Simulation summary

InGaSe2 (space group Imm2, No. 44), freestanding sheet, 2-layer-thick film by r2SCAN+D3(BJ) => VBM depth below vacuum 5.82 eV
α-CuAlBr4, (101)-oriented surface, 15.0 Å thick by PBEsol+D3(BJ) => VBM depth below vacuum 5.69 eV
GeSbTe (space group Pnna, No. 52), freestanding sheet, 1-layer slab by rev-vdW-DF2 => VBM depth below vacuum 5.00 eV
NiV2O6 (space group C2/c, No. 15), (001)-oriented surface, 5.3 Å thick by r2SCAN+rVV10 => VBM depth below vacuum 8.25 eV
PbSnS2 (space group P-3m1), (10-10) surface, 8.3 Å film by HISS (remark: doubtful: the cells may differ in a second way, such as a distortion that only some of them made, so their differences needn't come from the stated change) => VBM depth below vacuum 4.73 eV
GaAlS3, neutral missing sulfur atom (V_S) (next to 3 Al and 1 Ga) in a sheet, 20-atom supercell by BLYP (remark: doubtful) => VBM depth below vacuum 5.91 eV
GaS (space group C2/m, No. 12), freestanding sheet, 3-layer-thick film by MS1 => VBM depth below vacuum 5.89 eV [observed: GaS (P63/mmc): ionisation energy 6.5 eV]
Rb2SnZn2Te4 (space group C2/m, No. 12), (010)-oriented surface, 4.4 Å thick by r²SCAN => VBM depth below vacuum 4.46 eV
YS2 (space group C2/m, No. 12), (010)-oriented surface, 8.5 Å thick by HSE => VBM depth below vacuum 5.58 eV
Sn2WMo2S10 (space group Cm, No. 8), freestanding sheet, 1-layer slab by r2SCAN+D3(BJ) => VBM depth below vacuum 5.92 eV
orthorhombic CaGeO3 perovskite, (001)-oriented surface, 7.9 Å thick by LDA => VBM depth below vacuum 6.44 eV
Na2PdCl6 (space group R-3, No. 148), freestanding sheet, 4-layer-thick film by r2SCAN+D3(BJ) => VBM depth below vacuum 8.08 eV